## YSiAsO6 in P312
r²SCAN results
volume: 10.7 Å³ per atom

## LaBi3Ge3Se3S9 in Cc
r²SCAN results
density: 5.21 g/cm³
energy above competing phases: 41 meV/atom
cohesive energy: 3.64 eV/atom

## KTlSe in R3m, start: r²SCAN
G0W0@r²SCAN results
least direct gap by G0W0 from r2SCAN: 2.53 eV
excess of the least direct gap over the band gap by G0W0 from r2SCAN: 0.18 eV

## Ti8O5N3F8 in P4/mmm
PBEsol results
volume: 10.6 Å³ per atom

## HfNb2Te9 in P21/m, wavelength: 633, thickness: 10
r²SCAN results
least plasma energy over polarisations: 1.05 eV
ratio of the second-greatest to the greatest of the three principal plasma energies: 0.44
reflectance at 633 nm: 41 %
plasmonic quality −ε1/ε2 at 633 nm: 0.00
lightness L*: 70
redness a*: 1

## NaAlSi6O(CN2)4N6 in P21, (1 0 3) surface plane
r²SCAN results
remark: perhaps lowered by a distortion
surface energy: 1.35 J/m²

## MoZn7 in Fm-3m
r²SCAN results
energy of formation: -0.01 eV per atom

## NaCuS2 in Cmcm
r²SCAN results
energy of formation: -0.58 eV per atom

## RuIr3In4 in Im-3m
r²SCAN+rVV10 results
bulk modulus: 205 GPa

## Y3O4Br in Cmcm, temperature: 300, mass of: Br, mass: 300.0
Boltzmann equation in r²SCAN, with Br's mass set to 300 results
mean lattice thermal conductivity at 300 K by the Boltzmann equation in r2SCAN, with one element's mass changed: 4.26 W/(m K)
lattice thermal conductivity in its best direction at 300 K by the Boltzmann equation in r2SCAN, with one element's mass changed: 5.23 W/(m K)
lattice thermal conductivity in its worst direction at 300 K by the Boltzmann equation in r2SCAN, with one element's mass changed: 3.76 W/(m K)
ratio of the best direction's lattice thermal conductivity to the worst's at 300 K by the Boltzmann equation in r2SCAN, with one element's mass changed: 1.39
mean lattice thermal conductivity with one isotope of each element at 300 K by the Boltzmann equation in r2SCAN, with one element's mass changed: 4.29 W/(m K)
mean width of the phonons, as a share of their frequency, at 300 K by the Boltzmann equation in r2SCAN, with one element's mass changed: 2.32 %

## pseudobrookite MgTi2O5
TASK results
calculated excess of the least direct gap over the band gap in TASK: 0.05 eV

## CsBiO3 in Pm-3m
r²SCAN results
remark: the magnetic order is undecided
largest atomic moment: 0.07 μB
magnetisation: 0.03 T
size of the spin polarisation at Fermi level: 74 %